Computed values

Compound & Symmetry & Theory & Remark & Top optical phonon [cm⁻¹] \\
\hline
Pb1 Se2 Sn2 Te1 & P3m1, no. 156 & PET-OMAD-S (machine-learned potential) & without LO-TO splitting & 138 \\
Au2 Be1 Si1 Te4 & I$\bar{4}$2m, no. 121 & MACE-MPA-0 (machine-learned potential) & without LO-TO splitting & 417 \\